1. BaSr₂Bi₂ (No. 164): DFT (PBEsol) (remark: doubtful) me* 0.41 m_0
2. Mg₄TeSeCl₄ (No. 12): DFT-LDA me* 0.44 m_0
3. BeZn2STe2 (P63mc): r2SCAN+rVV10+SOC me* 0.19 m_0
4. Cd₂Hg₂ZnTe₅ (No. 119): r2SCAN meta-GGA me* 0.04 m_0
5. Cs₄HgP₂ (No. 166): DFT (PBEsol) me* 0.31 m_0
6. As4Se3SBr4 (Cm): BEEF-vdW (remark: doubtful) me* 0.33 m_0
7. Cd₂SnGeP₂As₂ (No. 5): TASK me* 0.08 m_0
8. Cs2AlH4F (P4/mmm): DFT (PBEsol) me* 0.52 m_0
9. NaAgIn₂Te₄ (No. 121): PBEsol+D3(BJ) (remark: doubtful: the gap is so narrow that the bands may be inverted) me* 0.06 m_0
10. BaSrZnP₂ (No. 36): DFT (PBEsol) me* 0.32 m_0
11. HgZnS₂ (No. 8): r2SCAN meta-GGA me* 0.11 m_0
12. Rb₂KAt₃ (No. 164): rev-vdW-DF2 me* 0.27 m_0